Computed values

optB86b-vdW on r²SCAN geometries run on Ni3Si (trinickel silicide) [Pm-3m, #221], Rh hopping between interstitial positions (remark: not checked against measurements) finished: migration barrier within the (010) plane = 1.19 eV, activation energy for migration in three dimensions = 1.35 eV, dissolution energy of Rh at the rate-limiting saddle point (reference: bulk rhodium) = 4.60 eV